DFT results

## Rb$_{2}$K$_{2}$BeAs$_{2}$ in R$\bar{3}$m, for T = 300 K
r2SCAN+rVV10 results
cubic force at classical thermal amplitudes (% of harmonic): 25
four-phonon share of heat-carrying phonon scattering in per cent: 17
percentage of lattice thermal conductivity from wave-like tunnelling: 10

## Ti$_{3}$SiC$_{2}$ MAX phase, for T = 300 K
DFT-r2SCAN results
cubic force at classical thermal amplitudes (% of harmonic): 12
four-phonon share of heat-carrying phonon scattering in per cent: 4
percentage of lattice thermal conductivity from wave-like tunnelling: 1

## Sr₆BiAlB₆O₁₈ in R3̄, temp. 600 K
DFT-r2SCAN results
cubic force at classical thermal amplitudes (% of harmonic): 19
four-phonon share of heat-carrying phonon scattering in per cent: 20
percentage of lattice thermal conductivity from wave-like tunnelling: 53

## La$_{2}$SiO$_{5}$ in P2$_{1}$/c, for T = 300 K
DFT-r2SCAN results
cubic force at classical thermal amplitudes (% of harmonic): 14
four-phonon share of heat-carrying phonon scattering in per cent: 6
percentage of lattice thermal conductivity from wave-like tunnelling: 16

## SrZr(BO$_{3}$)$_{2}$ in R$\bar{3}$, for T = 300 K
DFT-r2SCAN results
cubic force at classical thermal amplitudes (% of harmonic): 14
four-phonon share of heat-carrying phonon scattering in per cent: 9
percentage of lattice thermal conductivity from wave-like tunnelling: 6

## Ba$_{2}$Sr$_{2}$Fe$_{4}$O$_{11}$ in Cmmm, for T = 600 K
r2SCAN+U results
cubic force at classical thermal amplitudes (% of harmonic): 24
four-phonon share of heat-carrying phonon scattering in per cent: 12
percentage of lattice thermal conductivity from wave-like tunnelling: 34

## wolframite-type MgWO4 in P2/c, at 600 K
DFT-r2SCAN results
cubic force at classical thermal amplitudes (% of harmonic): 20
four-phonon share of heat-carrying phonon scattering in per cent: 9
percentage of lattice thermal conductivity from wave-like tunnelling: 15

## Li$_{2}$TeO$_{4}$ in P4$_{1}$22, for T = 600 K
DFT-r2SCAN results
cubic force at classical thermal amplitudes (% of harmonic): 21
four-phonon share of heat-carrying phonon scattering in per cent: 11
percentage of lattice thermal conductivity from wave-like tunnelling: 30

## ZnS in P3m1, at 300 K
DFT-r2SCAN results
cubic force at classical thermal amplitudes (% of harmonic): 21
four-phonon share of heat-carrying phonon scattering in per cent: 17
percentage of lattice thermal conductivity from wave-like tunnelling: 2

## CuBO2 in I-42d, at 600 K
DFT-r2SCAN results
cubic force at classical thermal amplitudes (% of harmonic): 19
four-phonon share of heat-carrying phonon scattering in per cent: 31
percentage of lattice thermal conductivity from wave-like tunnelling: 31

## PdSiSe$_{3}$ in C2/m, for T = 600 K
r2SCAN+rVV10 results
cubic force at classical thermal amplitudes (% of harmonic): 23
four-phonon share of heat-carrying phonon scattering in per cent: 22
percentage of lattice thermal conductivity from wave-like tunnelling: 2

## TbCrTeO$_{6}$ in P$\bar{3}$1c, for T = 600 K
r2SCAN+U results
cubic force at classical thermal amplitudes (% of harmonic): 19
four-phonon share of heat-carrying phonon scattering in per cent: 8
percentage of lattice thermal conductivity from wave-like tunnelling: 8

## RbGd$_{2}$CuS$_{4}$ in Cmcm, for T = 600 K
DFT-r2SCAN results
cubic force at classical thermal amplitudes (% of harmonic): 29
four-phonon share of heat-carrying phonon scattering in per cent: 20
percentage of lattice thermal conductivity from wave-like tunnelling: 13

## Mg2ZnF6 in P-3m1, at 600 K
DFT-r2SCAN results
cubic force at classical thermal amplitudes (% of harmonic): 28
four-phonon share of heat-carrying phonon scattering in per cent: 12
percentage of lattice thermal conductivity from wave-like tunnelling: 39

## MgCr5Se8 in F-43m, at 600 K
DFT-r2SCAN results
cubic force at classical thermal amplitudes (% of harmonic): 27
four-phonon share of heat-carrying phonon scattering in per cent: 11
percentage of lattice thermal conductivity from wave-like tunnelling: 12

## AgInGeTe$_{4}$ in I$\bar{4}$, for T = 600 K
r2SCAN+rVV10 results
cubic force at classical thermal amplitudes (% of harmonic): 29
four-phonon share of heat-carrying phonon scattering in per cent: 19
percentage of lattice thermal conductivity from wave-like tunnelling: 7